DFT results

| crystal | space group | method | volume [Å³/atom] |
|---|---|---|---|
| Al7InP8 | P-3m1 | GGA-PBEsol | 16.5 |
| Ruddlesden-Popper strontium orthostannate | I4/mmm, No. 139 | rigid-ion Morse (force field) | 15.0 |
| orthorhombic Sn4C2AsSe | Amm2, No. 38 | GGA-PBEsol | 18.4 |
| BSb | P42/mnm | GGA-PBEsol | 18.9 |